Task: estimate the DFT (LDA) result for rhombohedral CdO3Sn (uniaxial [0001] strain of +3%, laterally clamped) (remark: doubtful).
Answer: hole effective mass (harmonic mean over directions) 2.333 m_0

Q: What does DFT-PBEsol give for Ca3F8Zn [Cmmm] (-1.2% (100) biaxial strain) (remark: doubtful)?
A: The hole effective mass (harmonic mean over directions) is 4.018 m_0.

Task: estimate the r2SCAN+rVV10 result for Ga3InSe4 [P3m1].
Answer: hole effective mass (harmonic mean over directions) 0.285 m_0

Task: estimate the DFT-PBE result for ScY2InO6 [R3] (remark: doubtful).
Answer: hole effective mass (harmonic mean over directions) 2.811 m_0

Task: estimate the MS2 result for SSeZn2 [P3m1].
Answer: hole effective mass (harmonic mean over directions) 0.417 m_0

Q: What does BLYP give for cubic F6K2Si (+0.8% [001] uniaxial strain) (remark: doubtful)?
A: The hole effective mass (harmonic mean over directions) is 5.284 m_0.

Q: What does PW91 give for cubic Cl3CsPb [Pm-3m]?
A: The hole effective mass (harmonic mean over directions) is 0.224 m_0.

Task: estimate the DFT-r2SCAN result for In2Ga3Al3N8 [Pm].
Answer: hole effective mass (harmonic mean over directions) 0.665 m_0

Q: What does DFT-PBEsol give for Sc2AlInN4 [Pmm2] (remark: doubtful)?
A: The hole effective mass (harmonic mean over directions) is 0.578 m_0.

Task: estimate the DFT-PBEsol result for Hf3TiO8 [Immm] (+2.25% biaxial strain in the (001) plane).
Answer: hole effective mass (harmonic mean over directions) 1.965 m_0 and mean in-plane stress (negative in compression) 12.25 GPa

Q: What does DFT-PBE give for CdS5Zn4 [R3m]?
A: The hole effective mass (harmonic mean over directions) is 0.566 m_0.

Q: What does rVV10+U give for Cd2MgS5Zn2 [R3m]?
A: The hole effective mass (harmonic mean over directions) is 0.454 m_0.

Q: What does GFN1-xTB (tight binding) give for beta-N4Si3 [P63/m]?
A: The hole effective mass (harmonic mean over directions) is 1.701 m_0.

Task: estimate the r2SCAN+D4 result for In3Al2P5 [I-4m2].
Answer: hole effective mass (harmonic mean over directions) 0.277 m_0

Q: What does r2SCAN+rVV10 give for H6O4PbZr3 [Fm-3m] (under 12 GPa)?
A: The hole effective mass (harmonic mean over directions) is 1.026 m_0.

Q: What does DFT-PBEsol give for Mg4SSeTe2 [P-42m] (remark: doubtful)?
A: The hole effective mass (harmonic mean over directions) is 0.613 m_0.

Task: estimate the DFT-PBE result for Cd3SSe5Zn3 [P3m1].
Answer: hole effective mass (harmonic mean over directions) 0.285 m_0, shear modulus (VRH average) 19.33 GPa, VRH Young's modulus 51.45 GPa, elastic constant C11 75.77 GPa and elastic constant C12 38.62 GPa

Q: What does DFT-PBEsol give for O6Si2Ti [C2] (-3.6% [010] uniaxial strain) (remark: doubtful)?
A: The hole effective mass (harmonic mean over directions) is 2.946 m_0.

Task: estimate the LDA (VWN) result for cubic perovskite AlO3Y (under 7.5 GPa).
Answer: hole effective mass (harmonic mean over directions) 0.758 m_0

Q: What does DFT-PBEsol give for HfPtSi [F-43m]?
A: The hole effective mass (harmonic mean over directions) is 0.421 m_0.

Q: What does TASK give for BaPbTi2O6 [P4/mmm] (remark: doubtful)?
A: The hole effective mass (harmonic mean over directions) is 1.472 m_0.

Q: What does DFT-PBE give for LaO8Ta2Y [P2] (+4.5% shear, axes [010] and [100])?
A: The hole effective mass (harmonic mean over directions) is 2.442 m_0, the E(ε) − E(0) is 4.805 meV atom⁻¹ and the shear stress τ is 2.542 GPa.

Task: estimate the mBJ result for GeO6Si2Zn [R3].
Answer: hole effective mass (harmonic mean over directions) 1.764 m_0

Task: estimate the DFT-r2SCAN result for S2SnSr [P21/c].
Answer: hole effective mass (harmonic mean over directions) 0.238 m_0

Q: What does DFT-PBEsol give for Cd3Mg2O8Zn3 [P3m1] (+2.4% (11-20) biaxial strain) (remark: doubtful: the gap is so narrow that the bands may be inverted)?
A: The hole effective mass (harmonic mean over directions) is 0.454 m_0.

Q: What does revPBE+D3(BJ) give for body-centered tetragonal OZn (+3% (001) biaxial strain)?
A: The hole effective mass (harmonic mean over directions) is 0.414 m_0, the E(ε) − E(0) is 8.957 meV atom⁻¹ and the mean in-plane stress (negative in compression) is 3.895 GPa.
In experiments on unstrained OZn (wurtzite, P63mc), the hole mass is 0.59 m_e (single value).

Q: What does DFT-PBEsol give for MoO6W [P4cc] (-1.5% (001) biaxial strain) (remark: doubtful)?
A: The hole effective mass (harmonic mean over directions) is 1.314 m_0.

Task: estimate the mBJ result for CO2 [P6222] (remark: doubtful).
Answer: hole effective mass (harmonic mean over directions) 2.371 m_0

Q: What does DFT-r2SCAN give for Al3P2As [Cm] (on the lattice of Ga3P2As)?
A: The hole effective mass (harmonic mean over directions) is 0.421 m_0.

Q: What does rev-vdW-DF2 give for Ga4NP3 [P-4m2]?
A: The hole effective mass (harmonic mean over directions) is 0.144 m_0.

Task: estimate the DFT-PBE result for AlO3Sc [R32] (+2.4% [0001] uniaxial strain) (remark: doubtful).
Answer: hole effective mass (harmonic mean over directions) 1.341 m_0

Task: estimate the PBEsol+D3 result for GeO8SiSn2 [I-4] (+1.5% (100) biaxial strain) (remark: doubtful).
Answer: hole effective mass (harmonic mean over directions) 0.762 m_0